Simulation summary

DFT-r2SCAN run on orthorhombic VRuCoAg (Pmmm, #47) (remark: doubtful) finished: bulk modulus B_0 = 168 GPa
DFT-r2SCAN run on Mo2FeB2 (P4/mbm), +2.4% biaxial strain in the (110) plane finished: calculated energy gap = 0.0 eV